First-principles data

Q: What does r²SCAN give for the (221) surface of TiRh3 (Pm-3m)?
A: The surface energy is 2.52 J/m^2.

Q: What does r²SCAN+U give for FeO (C2/c, #15)?
A: The wavenumber of the lowest optical phonon at the Γ point is 148 cm-1.

Q: What does r²SCAN give for the (310) surface of A15 Nb3Si (Pm-3n, #223)?
A: The electron work function is 3.95 eV.

Q: What does r²SCAN give for the (102) surface of AgInTe2 (I-42d, #122)?
A: The surface energy is 0.31 J/m^2.

Task: estimate the r²SCAN result for S2Sc3Si (Immm, #71).
Answer: ρ 3.36 g/cm³, decomposition energy ΔEd (compound minus competing phases) 9 meV atom⁻¹, cohesion energy 5.47 eV/atom and density of states at the Fermi level 0.29 per eV per atom

Q: What does vdW-DF3-opt2 give for BaCu (P63/mmc)?
A: The ρ is 4.87 g/cm³, the decomposition energy ΔEd (compound minus competing phases) is -53 meV atom⁻¹ and the density of states at the Fermi level is 0.53 per eV per atom.

Q: What does r²SCAN give for In4LiSr (Cmcm, #63)?
A: The current spin polarization (I_maj − I_min)/(I_maj + I_min) is 0.00 %, the smallest principal plasma frequency is 3.57 eV, the highest Drude plasma frequency along any direction is 5.37 eV, the ρλ product is 19.9 10⁻¹⁶ Ω m², the product of bulk resistivity and mean free path along the most favourable axis is 15.0 10⁻¹⁶ Ω m² and the ρ × λ (worst-case axis) is 29.1 10⁻¹⁶ Ω m².

Task: estimate the r²SCAN result for the (01-12) surface of NaCa3RuO6 (R-3c).
Answer: surface energy 1.19 J/m^2

Q: What does r²SCAN give for Ge6La2Mn6Sr (I4/mmm, #139)?
A: The maximum local magnetic moment is 3.74 μB, the μ_0M_s is 0.00 T, the magnitude of the spin polarization at the Fermi level is 0.00 % and the energy gain of the FM state over the most stable alternative spin configuration is -124 meV per magnetic atom.

Q: What does r²SCAN+U give for O8TiV3 (P1, #1)?
A: The shear modulus μ is 62 GPa and the modulus of elasticity is 166 GPa.

Q: What does r²SCAN give for Al12Re (Im-3, #204)?
A: The ρ is 4.05 g/cm³, the decomposition energy ΔEd (compound minus competing phases) is -23 meV atom⁻¹, the cohesion energy is 4.03 eV/atom and the density of states at the Fermi level is 0.19 per eV per atom.
Measurements on it find a density of 3.97 g/cm³ (X-ray).

Q: What does r²SCAN+U give for Ca2Mo3O8 (P-1, #2)?
A: The ρ is 4.72 g/cm³ and the decomposition energy ΔEd (compound minus competing phases) is 46 meV atom⁻¹.